At the DSH level, CsRbPb₂Br₆ (No. 31) shows a calculated min. direct gap of 4.726 eV.
At the MACE-MPA-0 (machine-learned potential) level, Pt₂AgS₃ (No. 164) shows an elastic stiffness constant C11 of 118.7 GPa, an elastic stiffness constant C12 of 54.25 GPa, an elastic stiffness constant C13 of 36.97 GPa, an elastic stiffness constant C33 of 49.96 GPa, an elastic stiffness constant C44 of -0.08 GPa and a largest normal-mode wavenumber at the simulation cell's Brillouin-zone center of 328.7 cm-1.
At the MACE-MPA-0 (machine-learned potential) level, Zr₂SbS (No. 160) (remark: without LO-TO splitting) shows a highest phonon wavenumber at q = 0 (without LO–TO splitting) of 282 cm-1.
According to HSE06+D3(BJ), HfTi₂S₄Se₂ (No. 164) (remark: without LO-TO splitting) has a highest phonon wavenumber at q = 0 (without LO–TO splitting) of 387 cm-1.